rhombohedral lanthanum yttriate in No. 161 by DFT (r2SCAN) => hydrostatic piezoelectric coefficient 8.1 pC/N, least principal strain coefficient in a field along the polar axis -0.9 pC/N, largest piezoelectric shear coefficient 8.4 pC/N, largest coupling of a shear thickness vibration 2.2 %
tetragonal Ca2CdZn2S5 in No. 119 by DFT (r2SCAN) => energy of formation -1.35 eV per atom
monoclinic TiV5C4 in No. 12 by DFT (r2SCAN) => volume 10.5 Å³ per atom
rhombohedral MgTiN2 in No. 166 by DFT (r2SCAN) => energy of formation -1.58 eV per atom
CuZn2GaTe4 in I-42m by hybrid DFT (HSE06) => lattice thermal conductivity along a at 300 K by the Boltzmann equation in HSE06 10.51 W/(m K), lattice thermal conductivity along b at 300 K by the Boltzmann equation in HSE06 10.51 W/(m K), lattice thermal conductivity along c at 300 K by the Boltzmann equation in HSE06 10.97 W/(m K), free path beyond which half of the heat is carried at 300 K by the Boltzmann equation in HSE06 187.1 nm, mean lattice thermal conductivity with one isotope of each element at 300 K by the Boltzmann equation in HSE06 10.90 W/(m K), share of the heat-carrying phonons' scattering that is by four-phonon collisions at 300 K by the Boltzmann equation in HSE06 14.7 %
orthorhombic ZnIn2SnO6 in No. 73 by DFT (r2SCAN) => Debye mean of the sound speeds 3.46 km/s, highest sound speed in any direction 6.24 km/s, lowest sound speed in any direction 2.75 km/s, acoustic impedance of a polycrystal 41.6 MRayl, least lattice thermal conductivity at 300 K by Cahill's model 1.09 W/(m K)
ZrNb4 in C2/m by DFT (r2SCAN) => density 8.13 g/cm³, energy above competing phases 64 meV/atom, cohesive energy 6.22 eV/atom, states at Fermi level 1.49 per eV per atom
MgNiIn4 in I4/mcm, (100) surface, no spin by r2SCAN+rVV10 => surface energy 0.82 J/m²